- AlH₂(acac) on Al/Rh-terminated RhAl(110), acac: acetylacetonate: rev-vdW-DF2 longest Al-H bond length within the adsorbate 2.02 Å
- atomic Cl adsorbed on 4H-SiC(000-1), with one H on each top C atom, adsorbate surface density 1.02 × 10¹⁸ m⁻²: r2SCAN+rVV10 (remark: the gap nearly closes, so it's sensitive to the cell and method) nonlocal dispersion term of the adsorption energy -0.10 eV, zero-point energy change on adsorption 0.01 eV, highest harmonic wavenumber of the adsorbate 111 cm-1
- single O adatom on clean GaN(101̄0): DFT (PBEsol) (remark: not checked against measurements) adsorption energy from the free atom (negative if bound) -3.867 eV
- amorphous 2:2:1 indium-gallium-zinc oxide, In atom (bonded to 6 O at 2.10 to 2.55 Å), undefected host, quenched structure no. 7: LAK on r2SCAN geometries (remark: such values missed their lab check, which had only other elements; a learned potential made the glass; the sign means little, as η is near 1) quadrupole coupling C_Q of ¹¹⁵In -148 MHz
- fluorinated (1̄11) surface of monoclinic ZrO₂ with 18.0 F atoms per nm², reaction Zr* + 4 F* + CH3OH(g) → Zr vacancy + ZrF3(OCH3)(g) + HF(g) at a top Zr atom (originally bonded to already come out onto the surface, 6.4 Å from its site, and has 6 F), rebuilt surface, 1.33 nm² simulation cell: HSE06-D3(BJ)//r2SCAN+rVV10 (remark: r2SCAN+rVV10 missed its lab check on which materials etch; the surface has many rebuilt forms, and lower ones may exist; the surface is metastable, as it has a lower form) overall reaction energy per atom removed 2.78 eV
- perovskite SrTiO3 with 2 Sn for Ti in 8 formula units, one quasi-random cell, stress-free, space group Cmc21: r2SCAN+rVV10 (remark: not checked against measurements; its symmetry isn't settled) share of O in the valence band edge 0.98, share of Ti in the conduction band edge 0.93, share of O in the conduction band edge 0.05
- Hf(MeCp)2Me(OMe) adsorbed on Si(100)-(2×1), with one OH and one H on each dimer, and every OH on the same side of the row, molecular adsorption, coverage 0.42 nm⁻²: rev-vdW-DF2//r2SCAN+rVV10 (remark: not checked against measurements) adsorption energy (negative if bound) -0.85 eV
- anatase-phase TiO₂, (001) film strained 50% of the way to the lattice of LaNiO3, space group I41/amd, the ideal anatase cell's axes a ≤ b, single domain at 0 K and fixed strain: DFT (PBEsol) (remark: the same calculation in r2SCAN+rVV10 missed its lab check) permittivity between fields of ±1 MV/cm (normal to the film) 29.5, polarization induced by 1 MV/cm (normal to the film) 2.52 μC/cm², energy density stored at 1 MV/cm (normal to the film) 1.26 J/cm³
- CH4 adsorbed on W(110), with half a layer of O in threefold hollows (2×1), coverage 0.88 per nm², intact: r2SCAN+rVV10 net Bader charge on the adsorbate -0.01 e, work function change on adsorption -0.11 eV
- dissociation of adsorbed Si₂H₆ into 2 adsorbed SiH₃ on Rh(111) at a Cl precoverage of 6.0 nm⁻², periodic surface cell of 1.01 square nanometres: RPBE//rev-vdW-DF2 (remark: not checked against measurements; it may split as it lands; a bond is so stretched that an adsorbate may be little more than its pieces; an adsorbed state may be short-lived) reaction energy (each species adsorbed separately) -2.25 eV
- HfO₄Zr (space group Pc), nitrogen replacing oxygen neighboring tungsten replacing hafnium, polar orthorhombic phase, Hf and Zr in alternate (001) planes, charge +1, on the O site with 2 Hf at 2.04 to 2.13 Å and 1 Zr at 2.17 Å, atom: W with 1 N at 1.76 Å and 6 O at 1.99 to 2.36 Å, part of the defect: HSE06 ΔSCF on r2SCAN geometries (remark: such values missed their lab check, which had only other elements) core-level W 4f binding-energy shift (relative to W on Hf's site at charge +2) -1.46 eV
- aqueous species Ge(OSiH₃)₂(SiH₃)–SiH₃, starting structure, before any attack on the bond at the dash: B3LYP-D4/C-PCM Ge-Si distance (bond to the leaving group) 2.408 Å